* Ge₂Mg₃O₈Zn (#164): r2SCAN (remark: doubtful) reciprocal of the direction-averaged inverse hole effective mass 1.506 m₀
* In2Ga2Se3Te (Cm), +1% biaxial strain in the (100) plane: r²SCAN+D3(BJ) cell length a 16.66 angstrom, cell length b 4.017 angstrom, cell parameter along the c axis 6.971 angstrom, crystal density 5.278 g/cm3, avg. NN distance rNN 2.547 angstrom, shortest Ga nearest-neighbour distance 2.464 angstrom
* LiCdAs (P63mc): r2SCAN crystal density 5.214 g/cm3, avg. NN distance rNN 2.666 angstrom, cell length a 4.383 angstrom, cell parameter along the c axis 7.439 angstrom, mean bond length between the Cd site and its 7 nearest neighbours 2.884 angstrom
* LiF (Fm-3m): AFQMC cohesive energy per atom 4.461 eV/atom [experiment: cohesive energy = 4.26 eV per atom (NaCl structure)]
* TlAuI2 (C2/m), -1% uniaxial strain along [001]: PBEsol computed minimum vertical band gap 1.854 eV
* scheelite O₄SrW (#88): r2SCAN static dielectric constant ε0 8.7 [experiment: static permittivity = 8.1 (scheelite, ceramic, at microwave frequency)]
* CdHg₂Se₅Zn₂ (#119), (001) biaxial strain, ε = -1%: Stillinger-Weber (force field) lowest Γ-point phonon frequency excluding acoustic modes (imaginary reported as negative) 40.29 1/cm
* B2NP (P-4m2): r2SCAN reciprocal of the direction-averaged inverse hole effective mass 0.308 m₀